| Formula | Symmetry | System | Functional | Remark | Result |
|---|---|---|---|---|---|
| barium vanadium oxide Ba2VO4 | I4/mmm | (001)-oriented surface, 13.3 Å thick layer | DFT (r2SCAN) | - | magnetization M 0.14 μ_B/atom |
| ordered Al0.25Ga0.75P0.25As0.5Sb0.25 | P1 | - | PET-OMat-S (machine-learned potential) | - | compression modulus 60 GPa |
| zirconium niobium iron phosphide ZrNb3Fe4P4 | Pm | - | DFT (PBEsol) | - | ΔE_f -1.08 eV atom⁻¹ |
| intermetallic La2CoZnBi | P4/mmm | Mg_Zn center, on 1 of 6 sublattice sites | hybrid DFT (HSE06) | doubtful: the cells may differ in a second way, such as a distortion that only some of them made, so their differences needn't come from the stated change | substitution energy -0.08 eV |
| Fe2Co4Pd3Pt3 | Cm | - | EAM (force field) | - | Debye temperature from elastic constants 306.9 K |
| AgHS | Aem2 | 2D sheet, 2 monolayers | rVV10 | - | E_vac − E_CBM 3.57 eV |
| magnesium lead selenide MgPb4Se5 | C2/m | - | HSEsol | - | calculated E_gap 0.96 eV |
| intermetallic TaNiAgAl | F-43m | Au_Ni center, on 1 of 8 sublattice sites | DFT (PBEsol) | - | electronic DOS in a window of about ±0.4 eV centered on the Fermi energy 0.547 states/eV per atom |
| intermetallic BaCuSn (100) | P4/nmm | 11.7 Å thick layer | DFT-LDA | doubtful: it includes the strain energy of another functional's geometry | surface energy σ 0.86 J/m² |
| Ta2W3 | P4/mmm | V substituting for W (site 3 of 4), 1 in 24 | DFT (PBEsol) | - | electronic DOS in a window of about ±0.4 eV centered on the Fermi energy 0.617 states/eV per atom |
| intermetallic MgYAu2 (110) | P4/mmm | 4.8 Å thick layer | DFT-LDA | doubtful: it includes the strain energy of another functional's geometry | surface energy σ 1.04 J/m² |
| scandium indium oxide ScInO | R-3m | - | DFT (r2SCAN) | - | unit-cell parameter a 3.456 Å; c 30.69 Å; density ρ 5.517 g/cm³; nearest-neighbor distance averaged over all atoms 2.405 Å; minimum distance between any two atoms 2.055 Å |
| intermetallic PtCu2Al2 | P3m1 | neutral Cu_Al center (9-fold site), cell size N_atoms = 30 | DFT-LDA | - | electronic DOS in a window of about ±0.4 eV centered on the Fermi energy 0.359 states/eV per atom |
| intermetallic YGa3 (10-11) | R-3m | 10.4 Å thick layer | vdW-DF3-opt2 | - | calculated E_gap 0.00 eV |
| magnesium nickel phosphide MgNi2P2 | I4/mmm | (100)-oriented surface, 5.7 Å thick layer | PBEsol+DMFT | - | maximum long-time d-shell magnetic moment in the paramagnetic phase 0.057 μB; largest unscreened (instantaneous) d-shell local moment 0.959 μB; quasiparticle mass enhancement 1.188 |
| ordered Hf0.5Zr0.5Ga3 | P4/mmm | Al_Ga center (next to 8 Ga and 4 Hf), on 1 of 24 sublattice sites | DFT (PBEsol) | - | substitution energy 0.02 eV |
| Zn2SiO4-V | Imma | Cu_Zn center (site 2 of 3), on 1 of 8 sublattice sites | DFT (r2SCAN) | - | total spin magnetic moment of the cell 1 μB; largest atomic spin magnetic moment 0.700 μB |
| Ag2CdGeSe3Te | Cm | Pb_Ge center, on 1 of 4 sublattice sites | hybrid DFT (HSE06) | - | calculated largest energy gap near the Fermi level 0.527 eV; calculated HOMO-LUMO gap 0.527 eV |
| intermetallic IrCo (10-10) | P-3m1 | 4.6 Å thick layer | PBEsol+DMFT | - | maximum long-time d-shell magnetic moment in the paramagnetic phase 1.128 μB; largest unscreened (instantaneous) d-shell local moment 1.741 μB; quasiparticle mass enhancement 2.372 |
| intermetallic Ti2Co3Ni4Al5 | P4mm | - | rSCAN | - | electronic DOS in a window of about ±0.4 eV centered on the Fermi energy 0.650 states/eV per atom |
| zirconium nickel silicide ZrNi2Si2 | I4/mmm | Li_Si center, on 1 of 10 sublattice sites | BEEF-vdW | - | substitution energy 2.18 eV |
| ordered Sc2In0.5Ga0.5N (11-20) | P-6m2 | 8.0 Å thick layer | r²SCAN+SOC | doubtful: it includes the strain energy of another functional's geometry | surface energy σ 1.52 J/m² |
| cobalt zirconium germanide Co2ZrGe2 | I4/mmm | (100)-oriented surface, 5.7 Å thick layer | DFT (r2SCAN) | - | workfunction 4.48 eV |
| GeSi4C4Sn | Cm | neutral C-on-Si antisite (4-fold site), 30-atom cell, from the pure elements | r²SCAN+D3(BJ) | - | defect formation enthalpy ΔH_f 4.19 eV |